DFT results

glassy Ga2O3, interstitial H (charge 0; as a hydroxyl; nearest metals Ga at 2.4 Å, Ga at 2.6 Å, Ga at 2.6 Å, Ga at 3.2 Å and Ga at 3.2 Å) / LAK on r2SCAN geometries (remark: not checked against measurements; a learned potential made the glass; this form is never the stable one in HSE06) / root-mean-square width of the entire electron spin resonance spectrum arising from indium, gallium and hydrogen hyperfine interactions 99.0 mT / second-moment width √M2 of the full In, Ga and H ESR hyperfine envelope omitting the nucleus with the largest share of M2 10.6 mT / normalized participation ratio of the spin density (~180-atom cell) 0.028
free pair of neutral calcium and iridium atoms, lowest state found, E(AB) − E(A) − E(B) / scalar-relativistic ωB97M-V (remark: not checked against measurements; lacks spin-orbit coupling, which matters here) / E_int at R = 1.6 Å 4.888 eV / E_int at R = 1.8 Å 0.400 eV / E_int at R = 2 Å -1.086 eV
Ir(EtCp)(chd) adsorbed on Ir(211), chd: 1,3-cyclohexadiene / RPBE//rev-vdW-DF2 (remark: the same calculation in rev-vdW-DF2 missed its lab check) / ΔE_ads (negative for stable adsorption) -1.91 eV / formation energy (reference species: Ir(s), CH4(g), H2(g)) 13.96 eV
wurtzite AlN [P63mc], As on Al's site, charge -1, spin 1/2, about Cs symmetry, nucleus: Al with 4 N at 1.82 to 1.91 Å, 3.43 Å from the atom with the most spin / HSE06 hybrid DFT (remark: this charge is never the stable one) / ²⁷Al quadrupolar coupling constant -4.54 MHz / ηQ 0.28 / net spin within the atom's Voronoi cell 0.007 electrons / net s-electron spin within the atom's projector augmented-wave sphere -0.001 electrons / p-projected spin magnetization within the atom's PAW sphere 0.001 electrons / d-orbital spin population in the atom's PAW sphere 0.002 electrons
cubic boron monophosphide, germanium on the boron site (Ge(B)), charge state +1, free-carrier scattering neglected / r2SCAN + T-matrix and Boltzmann transport (remark: this method missed its lab check on dopants that give free carriers) / defect concentration giving ΔκL/κL,0 = −10% at 300 K 1.5e+18 per cm³ / defect concentration giving ΔκL/κL,0 = −50% at 300 K 3.9e+19 per cm³
dissociation of adsorbed Si2H6 into 2 adsorbed SiH3 on Mo(110) with 4.5 preadsorbed N(CH3)2 per nm², simulation cell of 1.12 nm² in the surface plane / harmonic transition-state theory on rev-vdW-DF2 (remark: this method missed its lab check on clean surfaces' barriers; only an estimate, as no saddle converged) / base-10 logarithm of the reaction probability per incident gas molecule at 300 °C, if not blocked by the layer -10.2
HfSi2 [Cmcm], randomly placed Si vacancies, 5.9 per 100 lattice sites, or 9% of the Si sites, atoms at rest, averaged over directions / PBEsol + Kubo-Greenwood (remark: not checked against measurements) / residual (zero-temperature) resistivity 172 μΩ cm / specific residual resistivity of the defects ρ0/c 29 μΩ cm per % of sites
aqueous reaction CH3COOH + Ga(OH)2(AsH2)(H2O) → Ga(OH)2(OC(O)(CH3))(H2O) + AsH3, purely implicit solvation in pure water, undissociated molecules at 1 M / r2SCAN-D4/SMD//B3LYP-D4 (remark: checked against only a few measurements) / free-energy change ΔG from reactants to products at 25 °C -21.7 kJ mol⁻¹
Ta in place of Hf paired with N in place of O at the 180° domain wall on (010) in polar orthorhombic (Pca21) Hf0.5Zr0.5O2, tetragonal distortion pattern retained, polar layers in registry, alternating cation planes along [001], q = 0, defect pair at fractional coordinates (0, 0, 0) and (0.25, -0.25, 0.25) of the nonpolar parent, 3-coordinate O site, 53 Å² of wall per pair, wall migration without oxygen leaving its cation tetrahedron / r2SCAN+rVV10 (remark: not checked against measurements; the wall slides freely from some places) / Ea for domain-wall motion past the defect (overall, easy direction) 0.278 eV / overall DW propagation barrier across the defect site (harder direction) 0.683 eV
amorphous mixed oxide of indium, gallium and zinc in the atomic proportions 1:3:2, H atom (of a hydroxyl; nearest O at 0.968 and 2.35 Å; its O has Ga at 1.85 Å (which has 4 O), Zn at 2.12 Å (5 O)) at interstitial H (charge +1; as a hydroxyl; nearest metals Ga at 2.4 Å, Zn at 2.5 Å, Zn at 2.8 Å, Zn at 2.9 Å and Zn at 2.9 Å) / HSE06 on r2SCAN geometries (remark: such values missed their lab check, which had only other elements; a learned potential made the glass) / nuclear quadrupole coupling constant C_Q of ²H 0.291 MHz / asymmetry parameter η of the electric field gradient tensor 0.08
HF-mediated Si–O bond hydrolysis in Si(OSiH3)2(OH)–OSiH3 (SiO2 cluster model) in water, associative attack at 1 molar etchant, with 3 more water molecules included explicitly / ωB97M-V/C-PCM//B3LYP-D4 (remark: this method missed its lab check; the change with temperature is unreliable) / per-bond log10 TST rate (rate in s⁻¹) for 1 M etchant at T = 80 °C -3.2
monoclinic zirconium(IV) oxide [P21/c], germanium interstitial migration, path: the lowest for long-range travel within one plane, charge +4 / DFT (PBEsol) (remark: a rival form or path lies close; not checked against measurements) / pressure derivative of the migration barrier, dE_m/dP -2.1 Å^3 / slope of migration energy vs. tensile biaxial strain in the (001) plane -97 meV/% / strain derivative of the migration barrier for uniaxial stress along [100] (tensile strain positive) 89 meV/%
reaction Mo((CH3)3CNH)(NH)* → Mo((CH3)3CN)(NH)* + H* on Mo/N-terminated β-Mo2N(001) / rev-vdW-DF2 (remark: this method puts whole depositions too far uphill; the program warned about an electronic state) / reaction energy for separately adsorbed reactants and products -0.45 eV
H/Si(001)-(2×1), band of the Ge-H stretch of GeH2 bonded to two Si (the higher in wavenumber of 2 such; one mode per cell) at the reacting site before the step H* + H* → H2(g) (with one atom from each of two neighbouring top atoms that aren't dimerised (SiH-H and GeH-H); each site atom also has an outer H), lateral cell size 2.4 nm² / rev-vdW-DF2 (remark: not checked against measurements) / out-of-plane IR intensity per cell 8.3 km/mol
rhombohedral barium metatitanate [R3m], hydrogen at an interstitial site (H(i)) / r2SCAN meta-GGA (remark: this charge state isn't settled) / shortest H–O separation, defect charge 0 0.97 Å
one Ni atom on free-standing monolayer 1H-TaS2 with two S vacancies, one in each face and as close as they can be / r2SCAN+rVV10 on rev-vdW-DF2 geometries (remark: this method missed its lab check; noisy, as this method makes the sheet falsely magnetic) / binding energy at the most stable site, relative to the free atom (positive = bound) 4.81 eV / transition-state energy for penetration relative to the free atom -3.99 eV / relative energy of the deepest site (zero: adatom on pristine sheet) -0.81 eV / energy at the top of the pass-through path measured from the adatom state on the pristine monolayer 0.00 eV
hafnium zirconate [Pc], complex formed by silicon on the hafnium site and fluorine on the oxygen site (Si(Hf)–F(O)), ordered alloy, ground-state structure in each charge state / HSE06 hybrid DFT (remark: not checked against measurements) / lowest principal value of the defect elastic dipole, q = -1, Fermi energy at the valence-band maximum (expansion positive) 2.6 eV / intermediate principal double-force moment of the defect (elastic dipole, positive = expansive), charge -1, Fermi level at the top of the valence band 12.5 eV / largest eigenvalue of the defect force-dipole tensor at charge -1, with the Fermi level at the valence band edge (positive when the defect expands the lattice) 16.2 eV
the Ti vacancy on Si/Ti-terminated FeB-type TiSi(010), ideal cut / r2SCAN + transition-state theory with r2SCAN vibrations (remark: this method missed its lab check on pure metals' adatoms; may include the magnetism of the slab's underside; uses lower magnetic states in which it wasn't relaxed; this ideal face wouldn't be stable in equilibrium) / decimal logarithm of the defect diffusivity in cm²/s for surface migration across [001] at 300 °C -15.2 / log10 of the surface mass-transport diffusivity δD (cm³/s) at 100 °C across [001], stoichiometric crystal -37.1 / log10 of the surface mass-transport diffusivity δD (cm³/s) at 300 °C across [001], stoichiometric crystal -27.1 / log10 of the surface mass-transport diffusivity δD (cm³/s) at 400 °C across [001], stoichiometric crystal -24.4
the gas-phase dissociation SnF2I → SnF2 + I / r2SCAN-D4//ωB97X-D3(BJ) (remark: not checked against measurements) / D_0 0.75 eV
bare C54 TiSi2(001) surface, reaction HfCl4 → HfCl4* (between the inhibitors) at a full inhibitor layer of (dimethylamino)trimethylsilane (bound by SiMe3(NMe2) → SiC3H9* + C2H6N*; 1.3 per nm²), 1.57 nm² surface unit cell, gas-phase pressure of 10 Pa / transition-state theory on rev-vdW-DF2//r2SCAN+rVV10 (remark: not checked against measurements; from a constrained structure, not a true saddle; the inhibitors move aside, over an unknown barrier; the slab has a lower form; the top may be a constrained point on the way into the layer; with estimated vibrations) / log10 of the net turnover frequency in s⁻¹ at 150 °C, neglecting competing reactions 4.1 / log10 of the net turnover frequency in s⁻¹ at 250 °C, neglecting competing reactions 3.6 / log10 of the net turnover frequency in s⁻¹ at 350 °C, neglecting competing reactions 2.1
BHCl2_ads on nickel (111) / detailed balance with unit sticking on r2SCAN+rVV10//rev-vdW-DF2 (remark: the same calculation in rev-vdW-DF2 missed its lab check on binding energies) / log10 of the desorption rate constant in s⁻¹ at 200 °C -3.1 / log10 of the desorption rate constant in s⁻¹ at 300 °C 0.4 / log10 of the desorption rate constant in s⁻¹ at 400 °C 2.7
reduced-density amorphous InGaZnO4 (ρ = 4.75 g cm⁻³), O atom (bonded to 2 Ga and 1 Zn; 3.22 Å from the defect) at interstitial H (charge +1; as a hydroxyl; nearest metals In at 2.6 Å, In at 2.6 Å, Zn at 3.7 Å, Zn at 3.7 Å and Zn at 3.8 Å) / r2SCAN meta-GGA (remark: such values missed their lab check; a learned potential made the glass) / ¹⁷O quadrupole coupling constant (C_Q) -4.77 MHz / asymmetry parameter η of the electric field gradient tensor 0.68
EI fragmentation pathway ZnI + e⁻ → Zn⁺ + I + 2e⁻ (gas phase) / B2GP-PLYP-D3(BJ)//ωB97X-D3(BJ) (remark: not checked against measurements) / thermodynamic threshold energy at 0 K 10.37 eV
the gas-phase ligand exchange Pt(CH2CHCH2)2 + AlCl3 → Pt(CH2CHCH2)Cl + Al(CH2CHCH2)Cl2 / ωB97X-D3(BJ) / ΔS_rxn at 298 K and 1 bar 44.5 J/(mol K) / reaction zero-point energy change ΔE_ZPE -2.5 kJ mol⁻¹
Zr(NEtMe)4 adsorbed on TiN(111), with a full layer of O in the places of the next N, and H on one O in three, coverage 0.62 per nm², reacted: ZrC12H35N4 (with H3 from the surface, on O) / r2SCAN+rVV10 (remark: not checked against measurements; an idealized termination; other products may be lower) / ΔE_ads, reactive, from the gas phase (exothermic < 0) -3.36 eV
gas-phase reaction RuBr → Ru + Br / ωB97M(2)//PBE0-D3(BJ) (remark: not checked against measurements; spin-orbit coupling is treated only roughly) / enthalpy of bond dissociation at 298 K 305.4 kJ mol⁻¹
adsorbed BH3 on clean CoSi2(111) with a Si–Co–Si triple layer as the outermost layer, 0.91 intact molecules per nm² / r2SCAN+rVV10 (remark: not checked against measurements) / adsorption energy relative to ½ B2H6 -0.59 eV
the reaction SiClN(C(CH3)(NCH(CH3)2))(CH(CH3)2)* → SiN(C(CH3)(NCH(CH3)2))(CH(CH3)2)* + Cl* on Si-terminated NiSi2(111) / rev-vdW-DF2 / dTS(Si-Cl), breaking bond 2.54 Å / magnitude of the imaginary frequency at the transition state in the rigid-slab approximation 147 cm^-1 / net atomic Bader charges summed over the adsorbate in the transition state -0.49 e / ΔZPE‡ (forward) -0.03 eV
SiO2(101) (α-cristobalite, single SiOH: 4.9 nm⁻²), surface O atom (bonded to Si, and to W of the adsorbate; 0.4 Å below the adsorbate-free surface's top heavy atom) beside the adsorbed product of the step O-H* + W(NtBu)2(NMe2)2 → O-W(NtBu)2(NMe2)* + HNMe2, adsorbate coverage of 0.61 per nm² / r2SCAN+rVV10 (remark: the product may have lower forms) / internuclear distance of the oxygen-silicon bond 1.60 Å / O–W bond length to the adsorbate 1.91 Å
wurtzite Al0.67Sc0.33N with charge-compensating vacancies on 2.08% of cation sites and 2.08% of N sites, unstressed, disorder represented by a single Al31Sc16N47 quasirandom cell / r2SCAN meta-GGA (remark: the same calculation in r2SCAN+rVV10 missed its lab check) / high-frequency dielectric constant perpendicular to the c axis 5.00 / ε∞ (E ∥ c) 5.28
tantalum trialuminide [I4/mmm], D022 structure, in tension along [110], other stresses relaxed / RPBE / true stress in tension at 1% strain 2.67 GPa / true stress in tension at 2.5% strain 6.24 GPa / true stress in tension at 5% strain 11.1 GPa / true stress in tension at 7.5% strain 14.8 GPa / true stress in tension at 10% strain 17.6 GPa / true stress in tension at 12.5% strain 19.6 GPa
perovskite SrTiO3 with 1 Nb for Ti and 1 N for O in 4 formula units, lowest arrangement found, stress-free, space group P1, pseudocubic axes a ≤ b ≤ c, single domain at 0 K and fixed strain / DFT (PBEsol) (remark: the same calculation in r2SCAN+rVV10 missed its lab check; functionals disagree on whether it's polar; the cell is polar, so this may be a frozen ferroelectric's response; omits the quantum motion that keeps real SrTiO3 non-polar) / large-signal εr (E ∥ b, ±1 MV/cm) 179 / induced dipole moment per unit volume along b at 1 MV/cm (dielectrically stiffer sense) 14.64 μC cm⁻² / energy storage density at 1 MV/cm along b, in the stiffer direction 5.27 J/cm³ / P_ind along b at 1 MV/cm (softer field polarity) 16.93 μC cm⁻² / stored energy density U under an electric field of 1 MV/cm in the more polarizable sense along b 5.66 J/cm³